Within r2SCAN meta-GGA, Ga4AlP4As (space group I-4m2, no. 119) is found to have a calculated minimum direct band gap of 1.724 eV.

Within HSE06 hybrid DFT, Na2AgCl3 (space group Immm) is found to have a calculated minimum direct band gap of 4.523 eV.

Within HSE06 hybrid DFT, CdHg3SeTe3 (space group Amm2, no. 38) is found to have a calculated minimum direct band gap of 0.186 eV.

4H-SnS2 (space group P63mc, no. 186) ((0001) plane strained biaxially by +3%) was studied in HSE06+D3(BJ), where its calculated minimum direct band gap equals 2.163 eV. Experimentally, unstrained SnS2 (CdI2 type, P-3m1) has a smallest direct gap of 2.88 eV (single crystal, forbidden direct transitions, optical absorption).

SrMg2Bi2 (space group I4/mmm, no. 139) was studied in GW (G₀W₀@r2SCAN), where its calculated minimum direct band gap equals 0.747 eV.

chalcostibite CuSbS2 (uniaxial ε_[100] = +3%, ε⊥ = 0) was studied in DD-r2SCANH, where its calculated minimum direct band gap equals 1.430 eV. Experimentally, unstrained CuSbS2 (Pnma) has a smallest direct gap of 1.6 eV (300 K, optical absorption).

CdZnO2 (space group Pmc21) was studied in r2SCANh, where its calculated minimum direct band gap equals 1.247 eV.

Within LMBJ, Ag2CdSiTe4 (space group I-42m, no. 121) is found to have a calculated minimum direct band gap of 0.960 eV.

Within MN12-SX, NaZnAs (space group P-6m2, no. 187) is found to have a calculated minimum direct band gap of 1.071 eV.

Within GLLB-SC, Cd3In3P3Se2S (space group Cm, no. 8) is found to have a calculated minimum direct band gap of 1.364 eV.

LuFCl2 (space group C2/c, no. 15) (external pressure of 16 GPa) was studied in DSH, where its calculated minimum direct band gap equals 7.689 eV.

MgCd5Te6 (space group C222) (+3% shear strain between [010] and [001]) was studied in r2SCAN+D3(BJ), where its calculated minimum direct band gap equals 1.437 eV.

RbCsNa2SeS (space group Imm2, no. 44) was studied in DD-r2SCANH, where its calculated minimum direct band gap equals 4.367 eV.

Within HSE06 hybrid DFT, Zn2CdTe3 (space group Cmc21, no. 36) is found to have a calculated minimum direct band gap of 1.935 eV and an orientationally averaged effective hole mass (harmonic average) of 0.281 m₀.

Ba3S2Se (space group P-3m1, no. 164) was studied in r2SCAN meta-GGA, where its calculated minimum direct band gap equals 2.615 eV.

Within HSE06 hybrid DFT, LiZn2InO4 (space group I-42m, no. 121) is found to have a calculated minimum direct band gap of 2.670 eV.